DFT results

Task: estimate the HSE06 on r²SCAN geometries result for an O atom (bonded to 2 Ga and 2 Zn; 2.70 Å from the defect) at an O vacancy (charge +2; the missing O was bonded to 1 In, 1 Ga and 2 Zn; nearest metals Ga at 2.2 Å, In at 2.4 Å, Zn at 2.7 Å, Zn at 2.9 Å and Ga at 3.3 Å) in InGaZnO4 quenched into the amorphous state at 270 K ps⁻¹ (remark: such values missed their lab check; a learned potential made the glass).
Answer: C_Q(¹⁷O) 2.36 MHz